According to HSE, a Si vacancy defect complexed with H in an interstitial position in 3C-silicon carbide [F-43m] (3C polytype, charge 0, spin 3/2, about C3v symmetry, nucleus: Si with 4 C at 1.88 to 1.89 Å, 4.61 Å from the atom with the most spin, mean of 3 alike) (remark: a state with opposed spins is lower; not HSE06's ground state; the isotropic part lacks core polarization) has a ²⁹Si A-tensor principal component of least magnitude of -1.48 MHz, a ²⁹Si hyperfine parameter A_2 (principal values ordered by magnitude) of -1.55 MHz and a ²⁹Si principal hyperfine coupling constant of largest magnitude of -2.88 MHz.

According to HISS, N on O's site in amorphous In-Ga-Zn oxide (In:Ga:Zn = 4:2:3) (at an O site originally bonded to Zn at 1.90 Å, In at 2.05 Å, In at 2.19 Å) (remark: a learned potential made the glass; not checked against measurements, and a related check on crystals missed; a single hole may be bound too weakly; one site in one model; may include the glass's own relaxation) has a donor ionization energy (+/0) of 1.07 eV, a (0/−) level's depth below the conduction band minimum of 0.93 eV, a (+/0) level relative to the valence band maximum of 2.04 eV and an acceptor ionization energy (0/−) of 2.19 eV.

At the r²SCAN+rVV10 level, a tetragonal P4mm PbTiO3(001) ferroelectric capacitor with Pt(001) electrodes under short-circuit boundary conditions (17 cation planes thick, ending in PbO, fcc Pt strained to fit the film, abrupt single-domain model, with La in place of all the outermost cations at its top interface, polarized toward the top interface, at the interface that the polarization points away from) (remark: not checked against measurements) shows an interfacial O–Pt contact density (O in the film, Pt in the electrode) of 6.6 per nm², a smallest interatomic separation between film-side O and electrode-side Pt of 2.05 Å, an interatomic distance averaged over O(film)···Pt(electrode) contacts of 2.05 Å, an interfacial Pb–Pt contact density (Pb in the film, Pt in the electrode) of 6.6 per nm², a smallest interatomic separation between film-side Pb and electrode-side Pt of 2.72 Å and an interatomic distance averaged over Pb(film)···Pt(electrode) contacts of 2.72 Å.

At the HSE06-D3(BJ)//r²SCAN+rVV10 level, the etch reaction LaCl3(s) + 2 PMe3(g) → LaCl3(PMe3)2(g) of bulk LaCl3 [P63/m] (remark: only r2SCAN+rVV10 has a lab check's verdict) shows an overall reaction energy, normalised to the number of atoms removed of 1.28 eV.

According to ωB97M-V//ωB97X-D3(BJ), gaseous SnCl(NH2)3 (name: triamidochlorotin) has a N 2p contribution to the orbital occupied by the extra electron at the optimized anion geometry of 26 %, a Sn 5s contribution to the orbital occupied by the extra electron at the optimized anion geometry of 26 %, a Sn 5p contribution to the orbital occupied by the extra electron at the optimized anion geometry of 26 %, a Cl 3p contribution to the orbital occupied by the extra electron at the optimized anion geometry of 14 %, an excess-electron orbital weight outside the occupied free-atom shells (relaxed anion) of 5 % and an excess-electron orbital RMS radius (optimised anion) of 2.2 Å.

At the RPBE level, the coincidence interface of Mo(110) with Ti(0001) (matched at 15:14 surface cells, rotated by 0.4°, Ti strained by 1.4% and -0.6%) (remark: the same calculation in r2SCAN missed its lab check; an idealized interface; the partner has distorted; its electronic or magnetic state is unsure) shows a work of adhesion of the interface of 4.25 J/m^2.

At the r²SCAN+rVV10 level, the band of the O-H stretch of OH bonded to two Hf (one mode per cell) at the reacting site before the step O-H* + SiMe3(NMe2) → O-SiMe3* + HNMe2 on hydroxylated m-HfO2(001) (7.6 μ-OH per nm²) (A_cell = 1.1 nm²) (remark: such values missed their lab check in r2SCAN+rVV10) shows a vibrational frequency in the harmonic approximation of 3819 cm-1, an anharmonic wavenumber estimated from a Morse potential of 3633 cm-1 and a harmonic vibrational frequency upon H-to-D isotopic substitution of 2779 cm-1.

According to ωB97M-V//ωB97X-D3(BJ), the gas-phase dissociation VO(OMe)2 → V(OMe)2 + O (remark: not checked against measurements; unsure, as CCSD(T) disagrees) has a bond cleavage energy at 0 K of 5.73 eV.

According to HSE06 on r²SCAN geometries, an O atom (bonded to 1 Ga and 2 Zn; 2.81 Å from the defect) at an O vacancy (charge 0; the missing O was bonded to 2 Ga and 1 Zn; nearest metals Ga at 2.1 Å, Ga at 2.4 Å, Zn at 2.6 Å, In at 3.6 Å and In at 3.6 Å) in low-density amorphous InGaZnO4 (4.75 g/cm³) (remark: such values missed their lab check; a learned potential made the glass) has a nuclear quadrupole coupling constant C_Q of ¹⁷O of -4.46 MHz.

At the rev-vdW-DF2//r²SCAN+rVV10 level, the reaction C2H2(g) → C2H2* (addition to dangling bonds; one C atom bonds to each site) at two top atoms that surface each other across a trough (bare Ge and bare Ge) on otherwise H-covered Si(110) (1.25 nm² cell) (remark: r2SCAN+rVV10 missed its lab check on barriers; a lower path may exist) shows a transition-state energy relative to the adsorbed state of 0.07 eV, a transition-state energy relative to the separated reactants of -0.07 eV, a reverse barrier of 2.06 eV and an overall kinetic barrier (largest cumulative energy climb between any state and a later one) of 0.07 eV.

According to RPBE on rescaled rev-vdW-DF2 geometries, Zn in place of one Al atom 5.3 Å below the Al-terminated Al3Ta(110) surface (remark: the same calculation in rev-vdW-DF2 missed its lab check on pure metals) has a Zn_Al defect formation energy with chemical potentials from solid Zn and solid Al of 0.43 eV.

At the ωB97M-V/SMD//B3LYP-D4 level, Ta–O bond cleavage in TaO(OH)2-OTaO(OH)2 (a cluster model of Ta2O5) by aqueous NH2OH attacking through its O atom (3 additional explicit waters, etchant concentration 1 mol L⁻¹, via initial coordination of the entering ligand to the metal, not the lowest route located) (remark: this method missed its lab check; the metal has fewer neighbors than in many solids, so may react far more easily than its film; the metal may hold too few waters; ωB97M-V's barriers on metals are below measured ones; forms with a further bridge, which can be much lower, were left out) shows a Gibbs free energy of activation ΔG‡ at 25 °C for the greatest climb from the reactants or any previously reached minimum of 59.2 kJ mol⁻¹.